Relaxed structures from a DFT study of F on O's site next to Na on Sn's site in SnO (P4/nmm)

They can include metastable forms, forms that only their symmetry keeps from distorting, and reference structures, such as a clean host or a free molecule. Many lattices were held, and may come from another functional. Learned potentials proposed many of the starting structures, and made any amorphous part.

A supercell with the defect (1 F, 1 Na, 59 O and 59 Sn atoms), relaxed in r2SCAN:
120
Lattice="-3.8079 -7.6159 9.8774 7.6159 3.8079 9.8774 -7.6159 11.4238 0" pbc="T T T"
Sn -2.853 4.739 1.146
Sn -0.954 -0.953 3.786
Sn -4.746 2.856 3.775
Sn -0.934 2.868 3.791
Sn -4.767 6.645 3.791
Sn -0.947 6.667 3.786
Sn -4.783 10.455 3.791
O -2.842 -0.941 4.946
O 2.855 0.947 4.95
O -0.939 0.962 4.931
O -2.831 2.867 4.933
O -0.941 4.776 4.939
O -6.683 6.626 4.94
O -2.862 6.659 4.933
O -8.579 8.544 4.927
O -4.783 8.545 4.941
O -2.869 10.46 4.946
O 0.94 -0.963 4.96
O -4.745 0.969 4.953
O 0.959 2.87 4.967
O -4.759 4.751 4.952
O -0.955 8.558 4.96
Sn -2.86 -2.853 6.097
Sn -2.838 0.962 6.094
Sn 0.949 0.952 6.114
Sn -6.673 4.739 6.088
Sn -2.846 4.762 6.094
Sn 0.963 4.774 6.107
Sn -6.681 8.548 6.096
Sn -2.869 8.553 6.104
Sn -2.854 12.371 6.055
Sn -4.754 -0.945 8.726
Sn -0.925 -0.933 8.705
Sn -8.481 2.83 8.675
Sn -4.721 2.849 8.721
Sn -0.919 2.873 8.727
Sn 2.876 2.871 8.742
Sn -4.784 6.636 8.718
Sn -8.583 6.652 8.713
Sn -0.966 6.683 8.721
Sn 2.873 6.667 8.701
Sn -0.994 10.449 8.735
Sn -4.796 10.464 8.706
Na -1.018 14.259 8.805
O -0.932 -2.838 9.836
O 2.822 0.924 9.837
O -6.653 2.843 9.833
O 0.94 6.689 9.844
O 4.768 6.685 9.838
O -2.932 10.423 9.836
O -2.797 -4.704 9.925
O -4.74 -2.832 9.895
O 0.946 -0.956 9.899
O -6.678 -0.941 9.877
O -2.83 -0.928 9.851
O -8.61 0.976 9.859
O -4.751 0.952 9.891
O -0.924 0.969 9.87
F -10.489 2.805 9.856
O -2.836 2.858 9.879
O 0.969 2.886 9.899
O -8.64 4.68 9.852
O -4.764 4.744 9.891
O -0.951 4.781 9.871
O 2.846 4.822 9.865
O 6.712 4.878 9.93
O -6.722 6.604 9.871
O -2.876 6.665 9.867
O -4.823 8.52 9.855
O 2.877 8.548 9.866
O -0.975 8.573 9.917
O 0.998 10.404 9.874
O -0.948 12.21 9.946
O 4.636 2.858 9.951
Sn 0.929 -2.868 11.02
Sn -2.827 -2.802 11.032
Sn -6.68 0.942 11.024
Sn -2.829 0.959 11.027
Sn 0.975 0.96 11.031
Sn 4.767 0.973 11.003
Sn -6.697 4.733 11.019
Sn 4.806 4.733 11.006
Sn -2.85 4.769 11.029
Sn 0.974 4.79 11.022
Sn 0.962 8.53 11.032
Sn -2.902 8.569 11.02
Sn 0.892 12.22 11.04
Sn -2.904 -6.548 11.055
Sn 2.845 -0.931 13.64
Sn -4.772 2.824 13.65
Sn -4.783 6.646 13.572
Sn -0.959 6.657 13.635
Sn -0.968 -4.761 13.664
Sn -0.934 -0.941 13.668
Sn -0.946 2.865 13.661
Sn 2.868 2.875 13.659
Sn -0.972 10.451 13.668
O -4.78 4.74 14.742
O -2.893 6.646 14.732
O -4.778 8.55 14.721
O -0.923 -2.859 14.828
O 0.967 -0.952 14.848
O 4.734 -0.973 14.828
O -2.835 -0.945 14.804
O -0.934 0.968 14.812
O 2.858 0.973 14.817
O -2.864 2.862 14.816
O 0.954 2.888 14.816
O -0.976 4.774 14.828
O -6.668 6.647 14.76
O 0.947 6.662 14.793
O -0.991 8.542 14.829
Sn 0.976 -2.875 15.934
Sn -2.893 4.768 15.923
Sn -2.905 8.533 15.922
Sn -2.847 0.953 15.977
Sn 0.963 0.97 15.98
Sn 0.954 4.774 15.964
Sn 2.862 -0.953 18.615
Sn -0.945 2.837 18.59

A supercell with the defect (1 Na, 60 O and 59 Sn atoms, charge -1), relaxed in r2SCAN:
120
Lattice="-3.8079 -7.6159 9.8774 7.6159 3.8079 9.8774 -7.6159 11.4238 0" pbc="T T T"
Sn -6.668 8.575 1.149
Sn -2.848 4.763 1.154
Sn -0.956 -0.95 3.713
Sn -4.759 2.857 3.799
Sn -0.954 2.876 3.775
Sn -4.759 6.668 3.797
Sn -0.954 6.674 3.781
Sn -4.754 10.477 3.781
O -2.847 -0.951 4.884
O -0.955 0.949 4.876
O -4.761 4.764 4.943
O -0.954 4.773 4.948
O -2.866 6.677 4.945
O -8.571 8.571 4.877
O -0.951 8.573 4.945
O -6.678 10.472 4.881
O -2.861 10.474 4.949
O -4.745 0.947 4.961
O 2.837 0.946 4.96
O -2.852 2.849 4.962
O 0.939 2.847 4.96
O -6.672 6.678 4.955
O -4.778 8.58 4.959
Sn -2.841 -2.841 6.065
Sn -2.838 0.938 6.066
Sn 0.93 0.939 6.066
Sn -6.667 4.76 6.109
Sn -2.853 4.768 6.109
Sn 0.95 4.768 6.101
Sn -6.686 8.585 6.065
Sn -2.855 8.574 6.109
Sn -2.856 12.375 6.107
Sn -4.756 -0.932 8.749
Sn -0.933 2.826 8.743
Sn 2.869 2.847 8.712
Sn -8.584 2.893 8.736
Sn -4.774 2.876 8.721
Sn -4.748 6.646 8.72
Sn -0.938 6.63 8.736
Sn -8.587 6.697 8.743
Sn 2.861 6.662 8.723
Sn -4.765 10.453 8.746
Sn -0.963 10.462 8.735
Sn -0.957 14.283 8.722
Na -0.951 -0.95 8.86
O 2.9 0.972 9.845
O -2.885 2.877 9.835
O -6.635 6.645 9.835
O -2.921 -4.764 9.858
O -4.807 -2.873 9.853
O 1.09 -0.97 9.943
O -6.673 -0.934 9.909
O -2.994 -0.933 9.945
O -8.576 0.97 9.869
O -4.81 1.015 9.861
O -10.484 2.87 9.888
O -6.7 2.906 9.88
O 1.016 2.865 9.861
O 4.77 2.863 9.876
O -0.923 4.727 9.901
O -8.6 4.797 9.902
O -4.76 4.761 9.895
O 2.877 4.764 9.865
O 6.642 4.758 9.86
O -2.822 6.618 9.879
O 0.964 6.653 9.886
O 4.748 6.66 9.882
O -4.712 8.507 9.86
O -0.945 8.552 9.874
O 2.858 8.57 9.872
O -2.851 10.456 9.91
O 0.952 10.472 9.878
O -0.955 12.374 9.875
O -0.963 -2.978 9.957
O -0.941 1.076 9.957
Sn -2.886 -6.627 11.028
Sn -2.841 -2.812 11.012
Sn 0.922 -2.838 11.007
Sn -2.826 0.936 11.007
Sn 0.937 0.91 11.01
Sn -6.664 0.986 11.03
Sn 4.747 0.953 11.027
Sn -2.849 4.725 11.029
Sn 0.979 4.728 11.031
Sn -6.671 4.798 11.031
Sn 4.76 4.761 11.024
Sn -2.86 8.535 11.031
Sn 0.957 8.56 11.027
Sn -0.958 -4.759 13.661
Sn 2.858 -0.955 13.66
Sn -0.953 -0.948 13.652
Sn -4.761 2.859 13.661
Sn -0.946 2.855 13.657
Sn 2.845 2.855 13.654
Sn -4.756 6.657 13.659
Sn -0.949 6.656 13.669
Sn -0.955 10.457 13.656
O -0.956 -2.855 14.808
O -2.854 -0.943 14.812
O 0.956 -0.949 14.809
O 4.769 -0.942 14.836
O -0.95 0.952 14.815
O 2.87 0.956 14.831
O -2.853 2.856 14.812
O 0.956 2.857 14.831
O -4.757 4.757 14.827
O -0.95 4.757 14.822
O -6.669 6.656 14.812
O -2.85 6.657 14.824
O 0.957 6.659 14.826
O -4.755 8.564 14.813
O -0.952 8.563 14.824
Sn 0.952 -2.858 15.963
Sn -2.853 0.955 15.967
Sn 0.953 0.952 15.979
Sn -2.854 4.755 15.974
Sn 0.952 4.756 15.988
Sn -2.856 8.563 15.983
Sn 2.839 -0.937 18.59
Sn -0.941 2.867 18.61
